First-principles data

hydroxylated In2O3(111) (bixbyite) with 3.4 μ-OH per nm², reaction O-InMe2* + N2O → O-InMe(OMe)* + N2 (oxidant's insertion; following O-H* + InMe3 → O-InMe2* + CH4; the grafted In is bonded to one O and one OH of the surface), 1.78 nm² cell by r2SCAN+rVV10 → Hirshfeld charge on the reacting C atom in the transition state -0.16 e, Hirshfeld charge on the reacting N atom in the transition state 0.10 e, Hirshfeld charge on the reacting O atom in the transition state -0.17 e, E_HOMO (slab, vs. vacuum, after reaction, any gas product removed) -5.94 eV, E_LUMO of the reacted slab vs. vacuum (any gas-phase product removed) -4.23 eV